Computed values

crystal & symmetry & case & theory & remark & result & experiment \\
\hline
GeC5 & P3m1 & +2.4% biaxial strain in the (0001) plane, other dimensions held & DFT (r2SCAN) & - & hole mass (harmonic mean over directions) 0.407 m_e; energy relative to the unstrained cell 18.80 meV/atom; mean in-plane stress, positive in tension 15.74 GPa & - \\
BiVLi2O6 & R3 & - & DFT (PBEsol) & - & hole mass (harmonic mean over directions) 1.572 m_e & - \\
Ti2ScRbO6 & I-42m & external pressure of 10 GPa & DFT (PBEsol) & - & hole mass (harmonic mean over directions) 1.044 m_e & - \\
Zn3Cd2S5 & R3m & biaxial ε∥ = -2%, (11-20) plane & DFT (PBEsol) & - & hole mass (harmonic mean over directions) 0.414 m_e; energy relative to the unstrained cell 6.303 meV/atom; mean in-plane stress, positive in tension -2.175 GPa & - \\
tetragonal yttrium oxychloride & P4/nmm & biaxial ε∥ = +1.5%, (001) plane & mBJ & doubtful & hole mass (harmonic mean over directions) 1.229 m_e & - \\
Hf2ZrS5Se & P3m1 & +1.5% biaxial strain in the (0001) plane & r²SCAN+D3(BJ) & - & hole mass (harmonic mean over directions) 0.350 m_e; energy relative to the unstrained cell 5.127 meV/atom; mean in-plane stress, positive in tension 2.435 GPa & - \\
TiHfLaLiO6 & F-43m & - & DFT (PBEsol) & doubtful & hole mass (harmonic mean over directions) 1.401 m_e & - \\
AlB3N4 & Imm2 & - & rev-vdW-DF2 & doubtful & hole mass (harmonic mean over directions) 1.061 m_e & - \\
AlGa2ScO6 & R3 & -2.25% equibiaxial strain in (0001), other strain components zero & DFT (PBEsol) & - & hole mass (harmonic mean over directions) 2.038 m_e; energy relative to the unstrained cell 18.77 meV/atom; mean in-plane stress, positive in tension -13.73 GPa & - \\
GeSnO4 & P-6m2 & - & LAK & doubtful & hole mass (harmonic mean over directions) 4.999 m_e & - \\
SiGe & R3m & - & DFT (r2SCAN) & - & hole mass (harmonic mean over directions) 0.145 m_e & - \\
AlLuSc2O6 & P-6m2 & external pressure of 1.5 GPa & DFT (PBEsol) & - & hole mass (harmonic mean over directions) 1.181 m_e & - \\
zinc selenide (ZnSe) & - & -1.2% [110] uniaxial strain & DFT (PBE) & - & hole mass (harmonic mean over directions) 0.223 m_e; energy relative to the unstrained cell 0.905 meV/atom; uniaxial stress, positive in tension -0.908 GPa & unstrained ZnSe (zincblende, F-43m): hole mass = 0.6 m_e (300 K) \\
Mo3WTe8 & Imm2 & biaxial ε∥ = +1%, (010) plane & rev-vdW-DF2 & - & hole mass (harmonic mean over directions) 1.372 m_e; energy relative to the unstrained cell 2.233 meV/atom; mean in-plane stress, positive in tension 1.458 GPa & - \\
WGePbO6 & P2 & - & DFT (PBE) & doubtful & hole mass (harmonic mean over directions) 4.492 m_e & - \\
beta-sodium disulfide & - & external pressure of 6 GPa & PBE+D3(BJ) & doubtful & hole mass (harmonic mean over directions) 0.868 m_e & - \\
Mg2TeS & P-4m2 & - & DFT (LDA) & - & hole mass (harmonic mean over directions) 0.584 m_e & - \\
InSc3N4 & Cmmm & biaxial ε∥ = +1.2%, (001) plane & GLLB-SC & - & hole mass (harmonic mean over directions) 0.509 m_e & - \\
6H-zinc sulphide & - & - & DFT (PBE) & - & hole mass (harmonic mean over directions) 0.398 m_e & ZnS (phase not stated): hole mass = 0.58 m_e (300 K, zincblende and wurtzite not distinguished) \\
bismuth chloride (BiCl3) & P-31m & - & PBE+D3(BJ) & - & hole mass (harmonic mean over directions) 1.321 m_e & - \\
lanthanum scandate (LaScO3) & R-3c & - & DFT (LDA) & - & hole mass (harmonic mean over directions) 0.810 m_e & - \\
In4Se3S & P3m1 & - & r²SCAN+D3(BJ) & - & hole mass (harmonic mean over directions) 0.253 m_e & - \\
ZrHf2S2Se4 & - & ultrathin sheet, +0.75% in-plane uniaxial strain perpendicular to the shortest lattice vector & DFT (PBEsol) & - & hole mass (harmonic mean over directions) 0.190 m_e; energy relative to the unstrained cell 0.473 meV/atom; uniaxial stress, positive in tension 0.514 N/m & - \\
Al3As2Sb & Imm2 & - & DFT (LDA) & doubtful & hole mass (harmonic mean over directions) 0.223 m_e & - \\
AlGaCu2O4 & P-3m1 & biaxial ε∥ = -1%, (0001) plane & DFT (LDA) & doubtful & hole mass (harmonic mean over directions) 1.384 m_e & - \\
CdZn3S3Te & P3m1 & - & DFT (PBEsol) & doubtful: the gap is so narrow that the bands may be inverted & hole mass (harmonic mean over directions) 0.247 m_e & - \\
fluorite cadmium fluoride & Fm-3m & -4.5% uniaxial deformation along [110], cell otherwise fixed & PBEsol+SOC & doubtful & hole mass (harmonic mean over directions) 2.827 m_e & - \\
AuCuBr2 & P-4m2 & - & RPBE+D3 & - & hole mass (harmonic mean over directions) 0.426 m_e & - \\
Ga2AlAs3 & P3m1 & +1.2% biaxial strain in the (0001) plane & DFT (PBEsol) & - & hole mass (harmonic mean over directions) 0.133 m_e; energy relative to the unstrained cell 3.089 meV/atom; mean in-plane stress, positive in tension 1.878 GPa & - \\
FeLa2LiO6 & R-3 & biaxial ε∥ = +2.4%, (0001) plane & DFT (PBEsol) & - & hole mass (harmonic mean over directions) 1.084 m_e; largest spin moment on one atom 2.297 μB; energy relative to the unstrained cell 7.943 meV/atom; mean in-plane stress, positive in tension 5.021 GPa & - \\
GeSi2O6 & C222 & +1% [001] uniaxial strain & DFT (PBE) & doubtful & hole mass (harmonic mean over directions) 2.876 m_e & - \\
CaCo2Se4 & Fd-3m & - & PBEsol+U & - & hole mass (harmonic mean over directions) 1.335 m_e & - \\